[ωB97M-V/C-PCM//B3LYP-D4] the aqueous cleavage of the Si-O bond of SiH(OSiH3)2-OSiH3 (a cluster model of hydrogen silsesquioxane) by HF with H3O⁺, 3 further explicit waters, etchant at 1 mol/L, its parts already together, associative path (remark: this method missed its lab check): Δ‡G at 25 °C (greatest increase from the reactants or any preceding local minimum) = 85.6 kJ mol⁻¹, per-bond log10 TST rate (rate in s⁻¹) for 1 M preassociated etchant at T = 25 °C = -2.2
[DFT-r2SCAN] a-InGaZnO (In:Ga:Zn = 1:1:2), O atom (bonded to 2 In and 2 Zn; 2.50 Å from the defect) at an O vacancy (charge 0; the missing O was bonded to 2 In and 2 Zn; nearest metals Zn at 1.7 Å, In at 2.0 Å, In at 2.1 Å, Zn at 2.4 Å and In at 3.2 Å) (remark: such values missed their lab check; a learned potential made the glass): NQCC C_Q for ¹⁷O = 1.84 MHz, asymmetry parameter of the nuclear quadrupole interaction = 0.88
[harmonic transition-state theory on r2SCAN+rVV10//rev-vdW-DF2] the reaction cyclo[C(CH)CCHCHCH]* → CHCCHCHCHC* on Pt(111) (remark: the same calculation in rev-vdW-DF2 missed its lab check on barriers): log10 of the forward rate constant in s⁻¹ at 200 °C = 3.0, log10 of the forward rate constant in s⁻¹ at 300 °C = 4.9, log10 of the forward rate constant in s⁻¹ at 400 °C = 6.2, log10(k_rev/s⁻¹) at 300 °C = 0.1
[rev-vdW-DF2] the reaction tmm* → CH2C(CH)CH2* + H* on Ru(10-15), tmm: trimethylenemethane (remark: this method missed its lab check): energy barrier for the surface reaction from the adsorbed initial state = 0.62 eV
[HSE06 on r2SCAN geometries] amorphous In-Zn oxide (In:Zn = 1:1), O atom (bonded to 1 In and 3 Zn; 3.60 Å from the defect) at interstitial H (charge -1; as a hydroxyl; nearest metals Zn at 2.2 Å, Zn at 2.4 Å, In at 2.6 Å, In at 2.6 Å and In at 2.7 Å) (remark: such values missed their lab check; a learned potential made the glass; metals trap two of the electrons, and in HSE06 such forms are almost never as stable as charge +1; includes a lasting rearrangement of the glass; the sign means little, as η is near 1): NQCC C_Q for ¹⁷O = 2.34 MHz
[r2SCAN+rVV10//rev-vdW-DF2] reaction Ru(Me-amd)2* → Ru(Me-amd)* + Me-amd* on Al-terminated RuAl(100), Me-amd: N,N'-dimethylacetamidinate (remark: the same calculation in rev-vdW-DF2 missed its lab check; the saddle has no imaginary mode on a rigid slab; the saddle is mainly another motion than the bond's breaking): energy barrier for the surface reaction from the adsorbed initial state = 1.54 eV
[r2SCAN with semicore states] amorphous In-Ga-Zn oxide (In:Ga:Zn = 2:2:1), O atom (bonded to 2 In and 1 Ga at 1.81 to 2.14 Å), defect-free, quenched sample 8 (remark: such values missed their lab check; a learned potential made the glass; the sign means little, as η is near 1): NQCC C_Q for ¹⁷O = 4.22 MHz
[optB88-vdW//rev-vdW-DF2] diruthenium phosphide (space group Pnma) (remark: not checked against measurements; has imaginary modes): formation energy from the elements (from solid Ru and black phosphorus) = -0.3 eV atom⁻¹
[PBEsol on HSE06 geometries] wurtzite GaN (space group P63mc), Fe on Ga's site, charge -1, spin 2, about Cs symmetry, nucleus: Ga with 4 N at 1.91 to 1.96 Å, 3.17 Å from the atom with the most spin, mean of 2 alike (remark: not a gapped ground state in this method; the isotropic part lacks core polarization): ⁶⁹Ga isotropic hyperfine coupling = 10.5 MHz, dipolar hyperfine coupling T(⁶⁹Ga) (A∥ = A_iso + 2T) = 0.67 MHz
[r2SCAN on r2SCAN+rVV10 geometries] bare Ir(111), C atom (bonded to 2 H and C, and to Ir of the surface; one of 2 alike) of intact adsorbed C2H4, coverage 0.98 per nm²: ground-state Bader charge of C = -0.10 e, atoms-in-molecules (AIM) charge on C with the core vacancy present and its charge counted = -1.10 e, change in adsorbate Bader electron population from the ground state to the core-hole state (overestimates electron transfer) = 0.81
[DFT-PBEsol] Si(100)-(2×1) with 0.5 ML OH and 0.5 ML H (one of each on every dimer, OH all on one side of the row), band of the Hf-O stretch of O bonded to Hf and Si (mixed with the motion of the slab's own bonds; one mode per cell) at the reacting site after the step O-H* + Hf(NEtMe)4 → O-Hf(NEtMe)3* + HNEtMe, 1.2 nm² surface cell (remark: not checked against measurements; the product may have lower forms): IR intensity per cell with the field normal to the surface = 6.4 km/mol
[DD-r2SCAN] monoclinic hafnium oxide (space group P21/c), Hf_i center, lowest formation energy configuration for each q (remark: the supercell may bias an open shell's anisotropy; not checked against measurements): lowest eigenvalue of the elastic dipole tensor in charge state +3, with the Fermi level at the VBM (positive for lattice expansion) = 14.3 eV, elastic dipole tensor, middle principal component, q = +3, E_F at VBM, positive if the defect expands the lattice = 26.4 eV, maximum eigenvalue of the elastic dipole tensor P_ij for q = +3 and E_F = E_VBM (positive = expansive) = 30.6 eV
[r2SCAN+rVV10 with HSE06 band edges] rhombohedral Sb2Te3 (space group R-3m), Cl on Te's site, on the 3a site with 6 Sb neighbours at a mean 3.17 Å, with the pure elements as reservoirs (remark: an unsure finite-size correction; not checked against measurements): ΔH_f (E_F = E_VBM + E_g/2) = -0.84 eV, q minimizing the formation energy E_f(q) at E_F = E_g/2 above the VBM = 1 e
[r2SCAN+rVV10] OH-terminated amorphous SiO2 (4.1 OH nm⁻²), band of the antisymmetric Si-O stretch of O bonded to two Si (one mode per cell) at the reacting site after the step O-H* + SiHCl3 → O-SiHCl2* + HCl, 1.5 nm² surface cell (remark: such values missed their lab check in r2SCAN+rVV10; one small patch, and a learned potential made the glass; the product may have lower forms): harmonic vibrational wavenumber ν̃ = 1146 cm-1, harmonic band position after H → D exchange = 1143 cm-1
[r2SCAN+rVV10] vacuum-separated ZrO2 (011) slab containing 8 cation layers and constructed from the monoclinic structure (space group P21/c), under +3% biaxial strain, clean surfaces (remark: not checked against measurements): σ_11 for bulk material strained to match the film (axis 1 along the 5.28 Å in-plane cell edge, tension positive) = 8.74 GPa, in-plane stress perpendicular to the 5.28 Å cell edge in the bulk crystal at the same strain (tensile positive) = 7.80 GPa, magnitude of the in-plane shear stress along the 5.28 Å cell edge in the bulk crystal at the same strain = 1.05 GPa, surface excess stress parallel to the cell edge of length 5.28 Å (positive values indicate tension) = -2.74 N/m, surface stress in the in-plane direction orthogonal to the 5.28 Å edge of the surface cell (positive values tensile) = 0.91 N/m, magnitude of the surface stress f_xy (x along the 5.28 Å cell edge) = 0.53 N/m
[HSE06 + Boltzmann transport with a constant mean free path] CaCu5-type SrCu5 (space group P6/mmm), r2SCAN structure (remark: the same calculation in r2SCAN missed its lab check; a component's sign depends on the scattering that is assumed): weak-field ordinary Hall coefficient at 295 K with the magnetic field along the a axis = -0.368 ×10⁻¹⁰ m³/C, low-field ordinary R_H (295 K, H ∥ c) = -2.80 ×10⁻¹⁰ m³/C, ordinary R_H at 295 K (low-field limit, directional average, negative if electron-like) = -1.18 ×10⁻¹⁰ m³/C
[a mean-field microkinetic model on optB88-vdW//rev-vdW-DF2 (worse than guessing on published processes)] plasma-free, thermal ALD of TiSi2 on the Si-terminated (111) face of its C54 polymorph, dosing TiI4 before SiH3CH3, doses: 10 Pa for 2 s then 100 Pa for 10 s, with 5 s purges (remark: this model missed its lab check; saturation is unsure, as dense layers rebuild the surface; no growth of TiSi2, with solid SiC favoured; that may be false, as this functional puts deposition too far uphill; not yet steady): net growth per cycle (GPC) of Si at 100 °C = 0.0065 atoms/nm², net growth per cycle (GPC) of Ti at 100 °C = 0.00 atoms/nm²
[r2SCAN ΔSCF] amorphous InGaO_x (In/Ga = 1/1), In atom (with a share of the trapped electrons; neighbours O at 2.10, 2.20, 2.23 and 2.45 Å; nearest metal In at 2.93 Å; 1.74 Å from the defect) at an O vacancy holding one H (charge -1; as H on metal; the missing O was bonded to 3 In; nearest metals In at 1.7 Å, In at 1.9 Å, In at 2.4 Å, Ga at 3.4 Å and In at 3.4 Å) (remark: not checked against measurements; a learned potential made the glass; metals trap two of the electrons, and in HSE06 such forms are almost never as stable as charge +1; without the cell's charged background, about 0.2 eV higher per unit of positive charge): In 3d binding energy relative to the average for indium in the defect-free film = -0.24 eV
[DFT-r2SCAN] amorphous InZnO_x (In/Zn = 2/1), O atom (bonded to 3 In and 1 Zn; 1.97 Å from the defect) at an O vacancy (charge +2; the missing O was bonded to 3 In and 1 Zn; nearest metals Zn at 1.9 Å, In at 2.1 Å, In at 2.4 Å, In at 2.9 Å and In at 3.3 Å) (remark: such values missed their lab check; a learned potential made the glass; includes a lasting rearrangement of the glass): NQCC C_Q for ¹⁷O = -2.95 MHz, asymmetry parameter of the nuclear quadrupole interaction = 0.48
[DFT-r2SCAN] HfSiO4 (space group I41/amd), F on O's site next to interstitial H, charge 0, C1 symmetry, atom: the defect's H, with 1 Si as neighbours: on-site IFC along the stiffest principal axis (rest of the lattice fixed) = 20.0 eV/Å², second-largest eigenvalue of the single-atom Hessian (all other atoms frozen) = 6.90 eV/Å², minimum principal value of the onsite force-constant tensor Φ_ii (all other atoms clamped) = 2.02 eV/Å², harmonic ZPE(H) − ZPE(D) = 78 meV
[HSE06 on r2SCAN+rVV10 geometries] slab model of the tetragonal Hf0.5Zr0.5O2 (110) surface (P42/nmc, free-standing, 6 cation layers), uncapped, strained -1.5% along both in-plane axes, Hf and Zr each occupying every other cation plane, face indexed on a 3.6 × 3.6 × 5.2 Å lattice (remark: this method missed its lab check; it may have no barrier to the lower form; only metastable; the k-mesh can miss a band edge): bulk-referenced ionization potential (average of the two surfaces) = 8.98 eV
[LC-ωPBE-D3(BJ)/SMD//B3LYP-D4] acid hydrolysis of the V–O bond in the V2O5 cluster model VO(OH)2-OVO(OH)2 by aqueous H3O⁺, 3 additional explicit water molecules, 1 M etchant, hydrolysis (remark: this method missed its lab check; probably too high, as the hydronium must stay beside the bond; includes the metal's uptake of water; the metal may hold too few waters; forms with a further bridge, which can be much lower, were left out): complexation free energy at 25 °C (reactant complex minus separated reactants) = 54.3 kJ mol⁻¹, relative Gibbs free energy of the V–O cleavage TS at 25 °C (separated reactants = 0) = 68.6 kJ mol⁻¹, G(product complex) − G(separated reactants) at 25 °C = 56.8 kJ mol⁻¹
[rev-vdW-DF2] Mn_2 cluster supported on a WSe2 monolayer, unreacted on the surface (remark: the same calculation in r2SCAN+rVV10 missed its lab check; the heaped form may be barely stable, or a saddle): energy of the heaped or upright form less the flat-lying form = 0.41 eV
[rev-vdW-DF2] bare rutile SnO2(110), ordered monolayer of the thiol C8H18S (R-SH → RS* + H*, R = octyl, H* on a surface anion), areal density 3.11 nm⁻², 2-molecule supercell (remark: this kind of calculation missed its lab check; sensitive to the slab's thickness; such changes were mostly too negative): WF shift vs. uncoated substrate (flat-band vacuum-level step) = -1.40 eV